crystal & symmetry & system & functional & remark & result \\
\hline
cubic AgAlPtRu & F$\bar{4}$3m & - & MVS & - & mean Fermi velocity 3.097 10⁵ m/s; spin polarisation near the Fermi level -50.70 %; largest spin moment on one atom 0.797 μB \\
orthorhombic copper manganese tin sulfide & Fmm2 & - & DFT-HSE06 & - & volume 21 Å³/atom \\
cubic CoRu$_2$Sb & Fm$\bar{3}$m & - & optB88-vdW+SOC & - & magnetic moment 0.6 μB/atom \\
trigonal HfPt$_2$S$_2$Se$_4$ & P3m1 & (0001) biaxial strain, ε = -1.6% & sX-LDA & - & calculated band gap 0.5 eV \\
monoclinic N$_2$TiZr & C2 & (010) biaxial strain, ε = -1.5% & DFT-r2SCAN & - & longest distance from Ti to its first shell of neighbours 2.268 Å; strain normal to the (010) plane 1.052 % \\
triclinic Ag$_2$Bi$_2$CuFr$_3$ & P$\bar{1}$ & 33% unlike-species pairs, P$\bar{1}$ ordering & DFT-PBEsol & - & electron effective mass 0.17 m_e \\
Al2Ge2O7 & P43212 & - & DFT-PBEsol & without LO-TO splitting & highest zone-center phonon 930 cm-1 \\
cubic AgTaW$_2$ & Fm$\bar{3}$m & - & EAM (force field) & - & volume 17 Å³/atom \\
monoclinic Hf$_2$Se$_4$Te$_2$Ti & Cm & - & PBEsol+DMFT & - & largest lasting moment of a d shell in the paramagnet 0.121 μB; largest instantaneous moment of a d shell 1.481 μB; mass enhancement of the quasiparticles 1.097 \\
rhombohedral NbPtSnTe$_6$ & R3 & - & r2SCAN+SOC & doubtful & density of states within about 0.2 eV of the Fermi level 0.436 states/eV per atom \\
tetragonal Al$_2$GeN$_4$Zn & I$\bar{4}$2m & - & DFT-PBEsol & - & shear modulus (Hill average) 108.4 GPa; Young's modulus (Hill average) 273.9 GPa; elastic constant C11 278.1 GPa; elastic constant C12 149.0 GPa; elastic constant C13 153.2 GPa \\
triclinic AlSe$_2$ & P$\bar{1}$ & - & rev-vdW-DF2 & - & shear modulus (Hill average) 12.43 GPa; Young's modulus (Hill average) 31.23 GPa; Poisson's ratio (Hill average) 0.256 \\
hexagonal CoPd$_3$ & P6$_3$/mmc & - & PBEsol+SOC & - & calculated band gap 0.0 eV \\
RhInCu2 & Pmm2 & - & DFT-HSE06 & - & calculated band gap 0.0 eV \\
A15 tungsten & - & uniaxial strain ε = -0.5% along [110] & PET-OMat-S (machine-learned potential) & - & energy relative to the unstrained cell 0.358 meV/atom; uniaxial stress, positive in tension -1.445 GPa \\
trigonal CoMoNb & P3m1 & - & DFT-r2SCAN & - & formation energy 0.3 eV/atom \\